formula & symmetry & functional & remark & E_f [eV/atom] & experiment \\
\hline
thallium(I) oxide & R-3m, rhombohedral & PBE+D3 & doubtful: it includes the strain energy of another functional's geometry & -0.60 & formation enthalpy = -178.7 kJ/mol (298 K) \\
theta-alumina & C2/m, monoclinic & PBE+D3(BJ) & doubtful: it includes the strain energy of another functional's geometry & -3.06 & Al2O3 (α, R-3c): formation enthalpy = -400.4 kcal/mol (298.16 K) \\